formula; space group; theory; shear modulus μ [GPa]; Young's modulus [GPa]
MnNi3; P6_3/mmc; GGA-PBEsol; 97; 250
Ta6Ni7Sn7; R3; r²SCAN; 79; 201